trifluoroacetylacetone (enol) adsorbed on hydroxylated anatase TiO2(001), with 4.7 terminal OH per nm², 0.78 intact molecules per nm² by HSE06-D3//r2SCAN+rVV10 (remark: not checked against measurements; the real surface's reconstruction is left out) => adsorption energy (negative if bound) -0.87 eV
CoH* + H* → Co* + H$_{2}$* on CoSi$_{2}$ (111), Si-terminated surface by r2SCAN+rVV10//rev-vdW-DF2 (remark: the same calculation in rev-vdW-DF2 missed its lab check; probably too high; only an estimate, as no saddle converged) => activation barrier from the separately adsorbed reactants 0.56 eV
gaseous SiCl2(PH3), name: dichloro(phosphine)silicon by ωB97M-V//ωB97X-D3(BJ) => change in the cation's energy on relaxing from the neutral's geometry -0.73 eV
the aqueous reaction CH3C(O)OOH + GeF2(GeH3)2 → CH3COOH + GeF2(GeH3)(OGeH3), undissociated molecules at 1 mol/L in pure water, no explicit solvent by LC-ωPBE-D3(BJ)/SMD//B3LYP-D4 (remark: checked against only a few measurements) => Gibbs energy of reaction at 25 °C -379.4 kJ/mol
the reaction CH2C(O)CHC(CH)O* → CH2C(O)CHC(C)O* + H* on Mo(111) by rev-vdW-DF2 => C-H distance in the transition state (breaking bond) 1.49 Å, magnitude of the transition state's imaginary frequency (rigid slab) 895 cm-1, net Bader charge on the adsorbate in the transition state -2.63 e, zero-point correction to the forward barrier -0.15 eV
RuOF$_{4}$ + HCl → Ru(OH)ClF$_{4}$ (addition, gas phase) by ωB97X-D3(BJ) (remark: a structure keeps a stray imaginary mode; spin-contaminated) => activation entropy at 298 K and 1 bar (from separated reactants, singlet path) -134.7 J/(mol K), zero-point contribution to the activation enthalpy (from separated reactants, singlet path) -2.2 kJ/mol
polar Pca2₁ phase of Hf$_{0.5}$Zr$_{0.5}$O$_{2}$ with 18.8 cat.% Y and compensating vacancies on 4.69% of O sites, zero pressure, one Hf$_{13}$Zr$_{13}$Y$_{6}$O$_{61}$ SQS by DFT-HSE06 (remark: not checked against measurements; the polar phase is strongly distorted; a more distorted form of the stress-free polar phase is lower) => Hill bulk modulus 196 GPa, Hill shear modulus 88 GPa
interstitial oxygen impurity at the (113) twin interface in C54 TiSi$_{2}$, 1.4 solutes/nm², a < b < c setting by DFT-PBEsol (remark: not checked against measurements) => segregation energy from the same sort of site in bulk TiSi2 (negative if bound) (most stable site) -2.04 eV
isolated neutral Ar–K diatomic system, most stable electronic state found within the spin-unrestricted approach by scalar-relativistic r2SCAN => expectation value of S² (0.15 Å apart) 1.37, expectation value of S² (0.2 Å apart) 8.75, expectation value of S² (0.25 Å apart) 0.78, expectation value of S² (0.3 Å apart) 3.75, expectation value of S² (0.35 Å apart) 3.75, expectation value of S² (0.4 Å apart) 0.76
fourth transition state in the aqueous cleavage of the Si-N bond of Si(NH2)2F-N(SiH3)2 (a cluster model of silicon nitride) by water (helped by H3PO4), 3 further explicit waters, etchant at 1 mol/L, associative path; at this point: Si-O forms by ωB97M-V/SMD//B3LYP-D4 => Si-N Wiberg bond order (bond to the leaving group) 0.70, intrinsic atomic orbital charge on the central Si 1.83 e, intrinsic atomic orbital charge on the leaving N -1.34 e, Si-O Wiberg bond order (forming bond) 0.08
a-Si$_{2}$N$_{2}$O, reaction Si-N + H2O → Si-OH + H-N of one molecule with one Si-N bond, one bond chosen for a low-lying TS, d(Si–N) = 1.88 Å, ∠Si–N–Si = 89° and 156° from this bond, 4 N on the attacked Si, 3 Si on the leaving N by PBE0-D3(BJ) on r2SCAN+rVV10 geometries (remark: not checked against measurements; a learned potential made the glass) => energy of the molecule beside the bond before it reacts (relative to the free gas and the empty glass) -0.08 eV
bixbyite In$_{2}$O$_{3}$, Cu$_{\mathrm{In}}$ center, In site with S$_{6}$ symmetry, charge state +2, free-carrier scattering neglected, defect concentration 1 × 10²⁰ cm⁻³ by PBEsol (partly with r2SCAN force constants) + T-matrix and Boltzmann transport (remark: the same calculation in r2SCAN missed its lab check on dopants that give free carriers; sensitive to a small gap between the defect's levels) => mean phonon-defect scattering rate from the mass change alone (0.5 THz) 0.0034 ns⁻¹, mean phonon-defect scattering rate from the mass change alone (1 THz) 0.052 ns⁻¹, mean phonon-defect scattering rate from the mass change alone (1.5 THz) 0.27 ns⁻¹, mean phonon-defect scattering rate from the mass change alone (2 THz) 0.94 ns⁻¹, mean phonon-defect scattering rate from the mass change alone (3 THz) 9.4 ns⁻¹, mean phonon-defect scattering rate from the mass change alone (4 THz) 20 ns⁻¹
interstitial hydrogen in low-density amorphous InGaZnO$_{4}$ (5.24 g/cm³), q = +1, H attached to an O that binds Zn at 1.95 Å, Zn at 2.07 Å and In at 2.35 Å, with the second-nearest O 2.64 Å from H by DFT-r2SCAN (remark: a learned potential made the glass; this method's wavenumbers just missed their lab check) => harmonic O-H stretch wavenumber 3715 cm-1, O-H bond length 0.969 Å, Bader charge of H 0.59 e
amorphous InGaO_x (In/Ga = 3/1), In atom (bonded to 6 O; 3.04 Å from the defect) at interstitial H (charge -1; as H on metal; nearest metals In at 1.8 Å, In at 2.2 Å, In at 2.5 Å, In at 3.0 Å and In at 3.1 Å) by LAK on r2SCAN geometries (remark: such values missed their lab check, which had only other elements; a learned potential made the glass; usually not the lowest form at this charge) => quadrupole coupling C_Q of ¹¹⁵In 181 MHz
gas-phase reaction WI6 → WI5 + I by a collision-limit estimate on ωB97M(2)//PBE0-D3(BJ) (remark: not checked against measurements) => log10 of an upper bound on the high-pressure rate constant in s⁻¹ (200 °C) 11.8, log10 of an upper bound on the high-pressure rate constant in s⁻¹ (300 °C) 12.9
Cu in Fm-3m, molybdenum replacing copper at the intrinsic stacking fault on the (111) plane by DFT-r2SCAN => Bader charge of Mo (on the site nearest the fault plane) 0.57 e, distance from Mo to its nearest atom (on the site nearest the fault plane) 2.567 Å, Bader charge of Mo (far from the fault) 0.56 e, distance from Mo to its nearest atom (far from the fault) 2.568 Å, relaxation volume (far from the fault) 5.6 Å³
(11-24)[1-100] STGB in hcp Os by RPBE (remark: the same calculation in r2SCAN missed its lab check) => grain boundary energy 2.238 J/m²
amorphous GaZnO_x (Ga/Zn = 1/2), Ga atom (bonded to 4 O; 3.68 Å from the defect) at an O vacancy (charge +2; the missing O was bonded to 4 Zn; nearest metals Zn at 2.1 Å, Zn at 2.4 Å, Zn at 2.5 Å, Zn at 2.9 Å and Ga at 3.0 Å) by LAK on r2SCAN geometries (remark: such values missed their lab check; a learned potential made the glass; includes a lasting rearrangement of the glass) => quadrupole coupling C_Q of ⁷¹Ga 18.4 MHz
gas-phase dissociative ionization e⁻ + Mo(OMe)4 → Mo(OMe)3⁺ + OCH3 + 2 e⁻ by r2SCAN-D4//ωB97X-D3(BJ) (remark: not checked against measurements; a ground state's spin is unsure) => thermochemical threshold energy at 0 K 9.59 eV
diffusion of the pair of substitutional S and a vacancy on Rh sites along the Σ3 (111)[1-10] symmetric tilt grain boundary in CsCl-type RhAl by DFT-PBEsol (remark: not checked against measurements; a path might leave an antisite behind) => migration barrier (along [1-10]) 1.80 eV, migration barrier (along [11-2]) 1.80 eV, migration barrier in the easiest direction minus the bulk's -1.62 eV, migration barrier in the easiest direction minus the bulk's, plus the segregation energy -3.69 eV
VAl$_{3}$ intermetallic in I4/mmm, (211)-oriented surface, outer planes as cut: Al/Al/V/Al at depths of 0.0/0.4/0.8/1.2 Å, axes: 3.8 × 3.8 × 8.3 Å by optB88-vdW//rev-vdW-DF2 (remark: not checked against measurements) => surface energy (at mid-range chemical potentials) 2.0 J/m2
ferroelectric orthorhombic HfO$_{2}$, C$_{\mathrm{O}}$-V$_{\mathrm{O}}$ pair, charge -1, spin 1/2, on the O site with 3 Hf at a mean 2.10 Å and the O site with 4 Hf at a mean 2.18 Å, about C1 symmetry, nucleus: O with 4 Hf at 2.13 to 2.27 Å, 2.15 Å from the atom with the most spin by PBEsol on HSE06 geometries (remark: this charge is never the stable one; the electron may be partly the host's own) => isotropic ¹⁷O hyperfine coupling a -16.2 MHz, axial ¹⁷O hyperfine coupling b (A∥ = a + 2b) -2.03 MHz, quadrupole coupling eQVzz/h of ¹⁷O -1.12 MHz, net spin on the atom (in its Voronoi cell) 0.016 electrons
OH-terminated α-Al$_{2}$O$_{3}$(0001) with a bridging-OH coverage of 15.3 per nm², reaction O-H* + O-HfCl3* → (O)2HfCl2* + HCl (later ligand exchange; following O-H* + HfCl4 → O-HfCl3* + HCl; the grafted Hf is bonded to one O and two OH of the surface), 1.37 nm² supercell by RPBE//r2SCAN+rVV10 (remark: not checked against measurements) => reaction energy (to the separated products) 1.44 eV, reaction energy (to the separated products, at the best site found) 1.20 eV, reaction energy (to the adsorbed products, before desorption) 1.24 eV, desorption energy of the gaseous product 0.19 eV
In-Ga-Zn oxide (amorphous, 4:2:3 metal atomic ratio), O atom (bonded to 2 In and 2 Zn; 3.18 Å from the defect) at an O vacancy holding one H (charge -1; as H on metal; the missing O was bonded to 2 In and 2 Ga; nearest metals In at 1.5 Å, Zn at 1.7 Å, In at 2.3 Å, Ga at 2.8 Å and Ga at 3.7 Å) by DFT-r2SCAN (remark: such values missed their lab check; a learned potential made the glass; metals trap two of the electrons, and in HSE06 such forms are almost never as stable as charge +1) => quadrupole coupling C_Q of ¹⁷O 1.15 MHz, field-gradient asymmetry η 0.45